Computed values

Compound & Symmetry & System & Method & Remark & Result \\
\hline
Ir2PtNiAl4 & P4mm & neutral Ni-on-Ir antisite (8-fold site), 32-atom cell & r²SCAN & - & mean outward shift of the defect site's first shell of neighbours -0.050 Å; largest shift of a host atom 0.167 Å \\
AuPt$_5$ & P4/mmm & nickel at the platinum position (site 3 of 3), dopant: Ni, 5% & DFT-LDA & - & net spin moment of the cell 0.005 μB; largest spin moment on one atom 0.003 μB \\
PdBaAs & - & (11-20)-cut slab, t ≈ 9 Å, outermost Pd atoms replaced with Pt & HSE & - & density of states within about 0.2 eV of the Fermi level 0.624 states/eV per atom \\
CdNiF$_6$ & R-3 & silver at the cadmium position, 1-in-4 replacement & r²SCANh & doubtful & theoretical widest gap near the Fermi level 0.842 eV \\
MgO & Fm-3m & Hf substituting for Mg, 1 in 27 & GGA-PBEsol & - & substitution energy 4.4 eV \\
AlTi$_2$ & I4/mmm & lead at the aluminum position, 1-in-9 replacement & PET-OMAD-S (machine-learned potential) & - & substitution energy 0.6 eV \\
Nb$_4$N$_5$ & I4/m & boron at the nitrogen position (4-fold site), 1-in-20 replacement & r²SCAN & - & density of states within about 0.4 eV of the Fermi level 0.213 states/eV per atom \\
Sc5GeTe4 & I4/m & - & DFT-LDA & doubtful: it includes the strain energy of another functional's geometry & energy of formation -1.2 eV/atom \\